Within optB86b-vdW on r2SCAN geometries, a ruthenium-for-niobium substitution in tetragonal niobium trialuminide (NbAl3) (space group I4/mmm) (rich limits set by the pure elements or spontaneous vacancies, ignoring other compounds) (remark: not checked against measurements) is found to have a solution energy of Ru under Nb-rich conditions, relative to bulk Ru of 0.62 eV and a solution energy of Ru under Al-rich conditions, relative to bulk Ru of -1.06 eV.
Within hybrid DFT (HSE06), a zinc-for-aluminum substitution neighboring a zinc-for-aluminum substitution in alpha-aluminum oxide (space group R-3c) (in its lowest form at each charge) (remark: the spin is unsure; not checked against measurements) is found to have a relaxation volume ΔV_rel of the +1 charge state, Fermi energy at the valence band edge of 9.0 Å^3 and an Ω_rel for q = +1 with EF at the conduction-band minimum of 17.2 Å^3.